LaAlO3 (Cmcm, #63), Al self-interstitial (Al_i) by r2SCAN with HSE06 band edges (remark: further charges may be stable) -> (+/3+) CTL above the VBM 4.37 eV, (+/3+) CTL below the CBM 1.71 eV
BaTe4O9 (C2/c, #15), Te self-interstitial (Te_i) by HSE06 (remark: further charges may be stable) -> (2+/4+) CTL above the VBM 1.17 eV, (2+/4+) CTL below the CBM 3.13 eV, (0/2+) CTL above the VBM 1.82 eV, (0/2+) CTL below the CBM 2.48 eV, (2−/0) CTL above the VBM 2.84 eV, (2−/0) CTL below the CBM 1.46 eV
InSiTe3 (P-31m, #162), Sb atom occupying a Te lattice site (Sb_Te) by r2SCAN+rVV10 with HSE06 band edges -> (0/+) CTL above the VBM 0.20 eV, (0/+) CTL below the CBM 0.75 eV, (−/0) CTL above the VBM 0.31 eV, (−/0) CTL below the CBM 0.64 eV
SiAsTe3 (R-3, #148), N atom occupying a Te lattice site (N_Te) by r2SCAN+rVV10 with HSE06 band edges -> (−/0) CTL above the VBM 0.01 eV, (−/0) CTL below the CBM 1.02 eV